DFT results

## C4H4BaO6 in P212121
r²SCAN+rVV10 results
average Bader volume per Ba atom: 23.5 Å³
average Bader volume per H atom: 3.5 Å³
average Bader volume per C atom: 5.3 Å³
average Bader volume per O atom: 15.3 Å³

## Mg$_{2}$Ru$_{5}$SnSi$_{2}$ in #127
r2SCAN results
maximum ρλ over the transport axes: 25.5 ×10⁻¹⁶ Ω m²
transport spin polarization: 10 %

## Ta3Nb7 in C2/m
r2SCAN results
450 nm reflectance: 52 %
550 nm reflectance: 48 %
633 nm reflectance: 50 %
650 nm reflectance: 52 %

## ordered In$_{0.5}$GaAl$_{0.5}$O$_{3}$ in #15
HSE06 results
calculated smallest direct gap: 3.89 eV
calculated band-gap energy (incl. SOC): 3.84 eV

## Mn2Co4GaSi in R-3m
r2SCAN results
imaginary dielectric function ε$_{2}$ (interband only) at 3 eV: 26
imaginary dielectric function ε$_{2}$ (interband only) at 5 eV: 7.3

## C9H12CuN2O7 in P-1
r²SCAN+rVV10 shifted to the HSE06 gap results
n(589 nm) at 41° from the b axis: 1.46
n(589 nm) at 51° from the b axis: 1.74
principal refractive index at 589 nm (49° from a): 1.79

## ordered Hf$_{0.5}$Zr$_{1.5}$Se$_{3}$ in #12
r2SCAN results
Fermi-level DOS projected onto Hf 5d orbitals (per eV per Hf atom): 0.69
Fermi-level DOS projected onto Zr 4d orbitals (per eV per Zr atom): 1.10
Fermi-level DOS projected onto Se 4p orbitals (per eV per Se atom): 0.11

## cubic scandium dodecaboride
r2SCAN results
density of states at the Fermi level: 0.078 per eV per atom

## Br₆Hg₃Te₂U in C2/m
r²SCAN+U results
electron band mass: 11.00 mₑ

## LiAc$_{3}$B$_{2}$O$_{8}$ in #164
r²SCAN+SOC results
valence-band spin-splitting energy: 0.00 meV
valence-band linear Rashba/Dresselhaus spin-splitting coefficient: 0.00 eV Å
spin splitting of the conduction band: 0.00 meV
conduction band spin splitting parameter α$_{c}$: 0.00 eV Å

## CuSn(SO4)2 in P-1
r2SCAN results
formation energy relative to the convex hull: 81 meV atom⁻¹
cohesive energy E$_{c}$: 4.27 eV atom⁻¹
theoretical density: 4.36 g cm⁻³
ΔE$_{f}$ with SOC: -1.283 eV atom⁻¹

## Cu$_{6}$ZnO$_{8}$ in #225
r2SCAN results
imaginary dielectric function ε$_{2}$ (interband only) at 3 eV: 6.0
imaginary dielectric function ε$_{2}$ (interband only) at 5 eV: 2.8